formula  case  functional  remark  result
V_O near the a-Al$_{2}$O$_{3}$/a-InGaZn$_{4}$O$_{7}$ interface  0.2 Å into the amorphous Al2O3 from interface 1, total charge 0, reaction: the O vacancy + H2 → 2 H on its cations  r2SCAN + harmonic transition-state theory  one path at one site in one model; only H's modes are counted; no tunnelling; not checked against measurements  hydrogen-to-deuterium isotope effect on the forward reaction rate at 125 °C 2.5; hydrogen-to-deuterium isotope effect on the forward reaction rate at 400 °C 2.1; reverse-rate isotope ratio, H over D, at T = 125 °C 1.5; reverse-rate isotope ratio, H over D, at T = 400 °C 1.4
Ta/N co-substituted rutile TiO$_{2}$ (1 Ti-site Ta and 1 O-site N per 8 f.u.)  lowest arrangement found, stress-free, space group Cm, the ideal rutile cell's axes a ≤ b  PBEsol on r2SCAN+rVV10 geometries  not checked against measurements  average Born effective charge of Ti along the a axis 6.05 e; site-averaged b-axis Born effective charge of titanium 6.05 e; avg. Ti Born effective charge (BEC, cc component) 7.25 e; average Born effective charge of Ta along the a axis 7.61 e; site-averaged b-axis Born effective charge of tantalum 7.61 e; avg. Ta Born effective charge (BEC, cc component) 8.44 e
Si$_{36}$N$_{22}$C$_{28}$H$_{54}$ model of a-SiCN:H at 39 at% H  reaction Si-C + H2O → Si-OH + H-C of one molecule with one Si-C bond, at one 1.89 Å bond picked as typical, with the attacked Si bonded to 3 N and 1 C, and the leaving C to 2 H and 2 Si at angles of 107°, 110° and 115° to the bond  rev-vdW-DF2 on r2SCAN+rVV10 geometries  the same calculation in r2SCAN+rVV10 missed its lab check on reaction energies; the glass is a bond-switching model  overall reaction energy from the free gas molecule and guest-free glass to the product (negative if downhill) 0.27 eV
gas-phase reaction TiH4 + H2S → TiH3(SH) + H2  -  transition-state theory on ωB97M-V  not checked against measurements; the reactants first form a complex; a lower saddle may have been missed; the barrier from the reactants' complex may be much higher  log10 of the rate per molecule in s⁻¹ at a co-reactant partial pressure of 100 Pa and 200 °C 6.9; log10 of the rate per molecule in s⁻¹ at a co-reactant partial pressure of 100 Pa and 300 °C 6.5; log10 of the rate per molecule in s⁻¹ at a co-reactant partial pressure of 100 Pa and 400 °C 6.2